compound & case & theory & remark & minimum P-Ru distance from the solute [Å] & minimum P-Ti distance from the solute [Å] & minimum P-Al distance from the solute [Å] & site volume of the P solute from Voronoi tessellation [Å³] \\
\hline
P substituting for Al at the coincidence interface of RuAl(110) with Ti(0001) & most stable site, one solute atom per 1.26 nm², matched at 10:18 surface cells, rotated by 5.3°, Ti strained by -2.2% and -4.2% & r2SCAN & an idealized interface, with no sites tried inside the Ti & 2.34 & 2.62 & 2.91 & 12.7 \\